{"formula": "GeSb₂Te₄", "case": "2D sheet", "xc": "rev-vdW-DF2", "remark": "doubtful", "IP [eV]": 4.74}
{"formula": "ordered In₀.₅Ga₀.₅Se", "case": "2D sheet", "xc": "DFT-LDA", "ΔH_f [eV/atom]": -0.47}
{"formula": "PdTi₂ZrSi₄", "sg": "Pm", "xc": "DFT-LDA", "remark": "doubtful: it includes the strain energy of another functional's geometry", "ΔH_f [eV/atom]": -0.67}
{"formula": "BeSiCS", "case": "sheet, two layers, parallel, S over Be", "xc": "HSE06@PBE", "remark": "doubtful", "IP [eV]": 5.39}
{"formula": "GaS", "case": "2D sheet, bilayer, 180° twist, S above a hollow site", "xc": "HSE06@PBE", "calculated band gap [eV]": 2.82}
{"formula": "TiLi₄S₄", "sg": "I4̄2m", "xc": "DFT (PBE)", "ΔH_f [eV/atom]": -1.35}
{"formula": "IrPtNi2GeSi3", "sg": "Pm", "case": "1 + 1 superlattice", "xc": "DFT (r2SCAN)", "electronic DOS in a window of about ±0.4 eV centered on the Fermi energy [states/eV per atom]": 0.244}
{"formula": "Be2IBr3", "sg": "Cm", "xc": "r2SCAN+D3(BJ)", "ρ [g/cc]": 3.683, "average nearest-neighbor distance ⟨d_NN⟩ [angstrom]": 2.228, "a [angstrom]": 12.11, "unit-cell edge length b [angstrom]": 5.640, "unit-cell parameter c [angstrom]": 5.687, "lattice parameter β (conventional cell) [deg]": 116.8}